Compound, Space group, System, Method, Remark, E_vac − E_VBM [eV]
Mg3 S1 Se2, Immm, "(100) facet, 9.5 Å film", EV93, -, 4.56
Cd1 Hg2 S3, Imm2, "(010) facet, 12.4 Å film", DFT (r2SCAN), -, 6.05
Ag1 F2 H1, R-3m, "(11-20) facet, 5.5 Å film", HSE06@PBE, -, 7.53
Bi1 Cl6 Cs1 Pb1, P312, "(11-20) facet, 11.0 Å film", hybrid DFT (HSE06), -, 7.63
Hg1 S3 Zn2, -, "thin film exposing the (11-20) face, about 8 Å thick (on the ordered crystal's own axes), with Se for the outermost S", DFT (LDA), -, 6.10
Ag1 Mg1 P1, F-43m, "(110) facet, 4.3 Å film", HSE12s, -, 4.48
perovskite YGaO3, Pnma, "(100) surface, 11.1 Å film", hybrid DFT (HSE06), -, 7.22
Sc2 Se3, P2_1/m, "(010) facet, 7.6 Å film", HSE03, -, 6.35
CdZn3Se2Te2, Cm, "(010) surface, 10.5 Å film", hybrid DFT (HSE06), -, 5.97
ZnPSeS2, -, sheet, HISS, -, 6.91
Br1 Cl2 Li1 Mg1, P2_1/m, "(010) facet, 11.3 Å film", DFT-PBEsol, -, 7.06
ordered Cd0.75Hg0.25Se0.25Te0.75, Cm, "(010) facet, 11.3 Å film", HISS, -, 6.00
In2 O7 Ti2, C2/m, "(110) facet, 10.4 Å film", DFT (r2SCAN), -, 7.38
S6 Sn1 Ti1 Zr1, -, "neutral Zr-on-Sn antisite defect (Zr_Sn) in a sheet, 36-atom cell", DFT (LDA), -, 6.50
Br3 Rb1 V1, P6_3/mmc, "(10-10) facet, 19.0 Å film", DFT (r2SCAN), -, 3.53
Ba1 Pd1 S2, Cmcm, "(110) facet, 17.0 Å film", DFT (LDA), -, 3.64
Ba1 O6 V2, P2_1/c, "(010) facet, 5.3 Å film", DFT (r2SCAN), -, 6.65
Ge1 Te2, -, "thin film exposing the (001) face, about 12 Å thick, with Se for the outermost Te", optB86b-vdW, -, 5.30
I4 Mg1 V1, P2/m, "free-standing 2D crystal, 2 layers", HISS, -, 7.15
B1 Nb1 O4, F-43m, "(110) facet, 13.4 Å film", hybrid DFT (HSE06), -, 7.48
Hg1 Se2 Te1, C2/m, "free-standing 2D crystal, 2 layers", MVS, -, 5.29
Ge5SSe3Te, R3m, "(11-20) surface, 4.0 Å film", HISS, -, 5.52
C4 Hf2 Si1 Ti1, P3m1, "(11-20) facet, 6.8 Å film", optB88-vdW, -, 3.42
Hf2Ti2SnS10, C2/m, "sheet, 1 layer", r2SCAN+D3(BJ), -, 6.61
BeZn3Te4, I-42m, "(100) surface, 8.9 Å film", DFT-PBEsol, -, 5.40
Cs1 Rb1 Te3, Cmc2_1, "(110) facet, 20.5 Å film", DFT-PBEsol, -, 4.01
Mg1 Pb3 S4, R-3m, "(11-20) facet, 8.1 Å film", DFT (LDA), -, 5.04
Li2H6PtO6, P-3, "sheet, 2 layers", DFT (r2SCAN), -, 4.64
Cl1 I2 Sc1, C2/m, "free-standing 2D crystal, 1 layer", r2SCAN+D3(BJ), -, 6.70
Ge1 O4 Sr2, Fddd, "(010) facet, 10.4 Å film", DFT-PBEsol, -, 5.24
ordered Mg0.5Zn0.5S, Pnma, "(001) facet, 13.7 Å film", r2SCAN+D3(BJ)-ATM, -, 5.92
ordered In0.875Ga0.125Se, -, free-standing 2D crystal, HISS, doubtful, 6.69